| Compound | Case | Functional | Remark | Isotropic ¹⁷O hyperfine constant A_iso [MHz] | b(¹⁷O) in A∥ = a + 2b [MHz] |
|---|---|---|---|---|---|
| baddeleyite-type HfO2 | Mo in an interstitial position, charge +2, spin 1, about Ci symmetry, nucleus: O with 1 Mo at 2.08 Å and 3 Hf at 2.10 to 2.22 Å, 2.08 Å from the atom with the most spin, mean of 2 alike | r2SCAN on HSE06 geometries | the ground state is unsure; in a test radical the isotropic part was over 25% off the all-electron value | -3.35 | -3.42 |